DFT results

Calculations on Nd5Mg41 [I4/m] with r2SCAN yield a minimum Mg–Mg interatomic distance of 2.86 angstrom and a shortest Nd–Mg distance of 3.40 angstrom.
Calculations on HfSnO4 [I-4m2] with r2SCAN yield a shortest Sn–O distance of 2.05 angstrom and a shortest Hf–O distance of 2.06 angstrom.
Calculations on Hf6Co2Pt [Immm] with r2SCAN yield a shortest Hf–Co distance of 2.49 angstrom and a shortest Hf–Pt distance of 2.76 angstrom.
Calculations on Fr3Hg2Cl2F5 [I4/mmm] with r2SCAN+rVV10 yield a shortest Hg–F distance of 2.22 angstrom, a shortest Hg–Cl distance of 2.51 angstrom and a shortest Fr–F distance of 3.13 angstrom.
With r2SCAN, we obtain for Zr3MoMn8 [P1] a minimum Mn–Mn interatomic distance of 2.47 angstrom, a shortest Mo–Mn distance of 2.83 angstrom and a shortest Zr–Mn distance of 2.88 angstrom.
Calculations on YFeSi [P-62m] with r2SCAN yield a minimum Fe–Fe interatomic distance of 2.48 angstrom, a shortest Fe–Si distance of 2.51 angstrom and a shortest Y–Si distance of 2.85 angstrom.
Calculations on Sc8Fe2Au [C2/m] with r2SCAN yield a shortest Sc–Fe distance of 2.66 angstrom and a shortest Sc–Au distance of 2.83 angstrom.
Calculations on Cs2RbInCl4 [P2/m] with r2SCAN+rVV10 yield a shortest In–Cl distance of 3.22 angstrom, a shortest Rb–Cl distance of 3.26 angstrom and a shortest Cs–Cl distance of 3.42 angstrom.
Calculations on C12H20N10O6Zn [P-1] with r2SCAN+rVV10 yield a shortest O–H distance of 0.98 angstrom, a shortest C–H distance of 1.08 angstrom, a minimum N–N interatomic distance of 1.31 angstrom, a shortest C–N distance of 1.34 angstrom, a minimum C–C interatomic distance of 1.38 angstrom and a shortest Zn–O distance of 2.11 angstrom.
With r2SCAN, we obtain for NaBiHgF6 [P3] a shortest Na–F distance of 2.29 angstrom, a shortest Bi–F distance of 2.35 angstrom and a shortest Hg–F distance of 2.38 angstrom.
With r2SCAN+U, we obtain for Rb2CuV2O4(PO4)2 [P21/c] a shortest P–O distance of 1.52 angstrom, a shortest V–O distance of 1.62 angstrom, a shortest Cu–O distance of 1.92 angstrom and a shortest Rb–O distance of 2.86 angstrom.
With r2SCAN+U, we obtain for Li4CrSiO6 [C2] a shortest Si–O distance of 1.79 angstrom, a shortest Cr–O distance of 1.84 angstrom and a shortest Li–O distance of 1.99 angstrom.
With r2SCAN, we obtain for Ba2TeO5 [C2/c] a shortest Te–O distance of 1.89 angstrom and a shortest Ba–O distance of 2.60 angstrom.
With r2SCAN+rVV10, we obtain for CsRbSiS3 [C2/m] a shortest Si–S distance of 2.07 angstrom, a shortest Rb–S distance of 3.28 angstrom and a shortest Cs–S distance of 3.46 angstrom.
Calculations on EuBiVO5 [P-1] with r2SCAN yield a shortest V–O distance of 1.70 angstrom, a shortest Bi–O distance of 2.12 angstrom and a shortest Eu–O distance of 2.46 angstrom.
Calculations on ZnNbO3F [C2/m] with r2SCAN yield a shortest Nb–O distance of 1.77 angstrom, a shortest Zn–O distance of 1.93 angstrom and a shortest Zn–F distance of 2.08 angstrom.